First-principles data

- the reaction cyclo[CH(CH2CH3)CH2CH2CH2CH2]* → cyclo[C(CH2CH3)CH2CH2CH2CH2]* + H* on Al/Ni-terminated NiAl(110): r²SCAN+rVV10//rev-vdW-DF2 (remark: the same calculation in rev-vdW-DF2 missed its lab check; the barrier may be too low, as DFT didn't follow the whole path) reaction barrier measured from the adsorbed reactant 1.44 eV, transition-state level on the energy profile, with the gas-phase reactant as zero 0.86 eV
- the reaction CF4* → CF3* + F* on Cu(111): RPBE//rev-vdW-DF2 reaction barrier measured from the adsorbed reactant 1.98 eV, transition-state level on the energy profile, with the gas-phase reactant as zero 2.06 eV
- the reaction HCO* → CO* + H* on Ni/Si-terminated NiSi(010) (axes b < a < c): rev-vdW-DF2 (remark: this method missed its lab check) reaction barrier measured from the adsorbed reactant 1.17 eV
- cyclo[C(C(C)(CH3))CCC(CH)CHCH]* → cyclo[C(C(C)(CH3))CCC(C)CHCH]* + H* on Ru(0001): r²SCAN+rVV10//rev-vdW-DF2 (remark: the same calculation in rev-vdW-DF2 missed its lab check) reaction barrier measured from the adsorbed reactant 0.53 eV
- COOH(a) → CO(a) + OH(a) at the Si-terminated CoSi2(111) surface: RPBE//rev-vdW-DF2 reaction barrier measured from the adsorbed reactant 0.72 eV
- CHNC(CH3)NC(ads) → CH3CNCH(ads) + CN(ads) on Ir(111): optB88-vdW//rev-vdW-DF2 (remark: the same calculation in rev-vdW-DF2 missed its lab check) reaction barrier measured from the adsorbed reactant 1.59 eV
- the reaction RuCl4* → RuCl3* + Cl* on Ru/Si-terminated CsCl-type RuSi(110): RPBE//rev-vdW-DF2 (remark: further bonds break past the saddle) reaction barrier measured from the adsorbed reactant 0.33 eV, transition-state level on the energy profile, with the gas-phase reactant as zero -2.01 eV
- the reaction W((CH3)3CN)2* → W((CH3)3CN)* + (CH3)3CN* on Si-terminated tetragonal WSi2(112): rev-vdW-DF2 (remark: this method missed its lab check; a much lower path may exist) reaction barrier measured from the adsorbed reactant 1.70 eV
- ring-to-chain isomerization of adsorbed C6 on Si-terminated TaSi2(10-12), chain-C6: a chain of bare carbon atoms, ring-C6: a ring of bare carbon atoms: r²SCAN+rVV10//rev-vdW-DF2 (remark: the same calculation in rev-vdW-DF2 missed its lab check; the surface itself rearranges) reaction barrier measured from the adsorbed reactant 0.62 eV
- CH3CH* → CH2CH* + H* on W(110): rev-vdW-DF2 (remark: this method missed its lab check) reaction barrier measured from the adsorbed reactant 0.18 eV
- reaction Co(iPr-amd)2* → Co(iPr-amd)* + iPr-amd* on Al/Co-terminated CoAl(110), iPr-amd: N,N'-diisopropylacetamidinate: optB88-vdW//rev-vdW-DF2 (remark: the same calculation in rev-vdW-DF2 missed its lab check; the program warned about an electronic state; the saddle has no imaginary mode on a rigid slab; DFT didn't follow the whole path) reaction barrier measured from the adsorbed reactant 0.81 eV
- cyclo[CH(O)CHCHCHCH]* → C5H5* + O* on the Mo(111) surface: RPBE//rev-vdW-DF2 reaction barrier measured from the adsorbed reactant 0.58 eV
- CH3NH2_ad → CH2NH2_ad + H_ad on the (010) facet of ScSi terminated by both Sc and Si (axis lengths c < a < b): optB88-vdW//rev-vdW-DF2 (remark: the same calculation in rev-vdW-DF2 missed its lab check; the program warned about an electronic state) reaction barrier measured from the adsorbed reactant 1.21 eV
- I atom transfer from adsorbed MoO2I to the Si-terminated Mo3Si(110) surface, leaving MoO2*: RPBE//rev-vdW-DF2 (remark: the saddle is mainly another motion than the bond's breaking) reaction barrier measured from the adsorbed reactant 0.39 eV
- CH3OH(ads) → CH3(ads) + OH(ads) on C54-phase TiSi2(111) with Si termination: rev-vdW-DF2 (remark: this method missed its lab check; a structure isn't fully relaxed) reaction barrier measured from the adsorbed reactant 1.05 eV, transition-state level on the energy profile, with the gas-phase reactant as zero 0.57 eV
- the reaction CH2CHCC* → CHCHCC* + H* on Al/Ir-terminated IrAl(110): r²SCAN+rVV10//rev-vdW-DF2 (remark: the same calculation in rev-vdW-DF2 missed its lab check) reaction barrier measured from the adsorbed reactant 0.39 eV